monoclinic Sn2SiGe5 [No. 8] (+1% (001) biaxial strain) was studied in PET-MAD-S 1.6 (machine-learned potential), where its energy relative to the unstrained cell equals 1.670 meV/atom and its mean in-plane stress, positive in tension equals 1.047 GPa. SrCdBiF [P4/nmm] (+2% uniaxial strain along [110], other dimensions held) was studied in PET-OMat-S (machine-learned potential), where its energy relative to the unstrained cell equals 1.703 meV/atom and its uniaxial stress, positive in tension equals 1.054 GPa. tetragonal Al2SrTe4 [No. 97] (-1.5% (001) biaxial strain) was studied in PBEsol, where its energy relative to the unstrained cell equals 2.515 meV/atom and its mean in-plane stress, positive in tension equals -0.847 GPa. monoclinic elemental silicon [No. 12] (under uniaxial strain of +1% in the [100] direction) was studied in SCC-DFTB (tight binding), where its energy relative to the unstrained cell equals 0.873 meV/atom and its uniaxial stress, positive in tension equals 1.327 GPa. Within rVV10, orthorhombic Sn3CdO4 [No. 38] (+2% biaxial strain in (001), no Poisson relaxation) is found to have an energy relative to the unstrained cell of 5.444 meV/atom and a mean in-plane stress, positive in tension of 2.268 GPa. Within PET-OMat-S+D3(BJ) (machine-learned potential), trigonal Cu2YLaS4 [No. 164] (-0.75% (11-20) biaxial strain) is found to have an energy relative to the unstrained cell of 1.022 meV/atom and a mean in-plane stress, positive in tension of -0.805 GPa. monoclinic Sn2Pb2Se2STe [No. 8] (+3% biaxial strain in (001), no Poisson relaxation) was studied in PET-OMat-S (machine-learned potential), where its energy relative to the unstrained cell equals 11.68 meV/atom and its mean in-plane stress, positive in tension equals 1.748 GPa. cubic Sn2Ag [No. 225] (+0.8% (111) biaxial strain) was studied in r2SCAN, where its energy relative to the unstrained cell equals 0.069 meV/atom and its mean in-plane stress, positive in tension equals -0.079 GPa.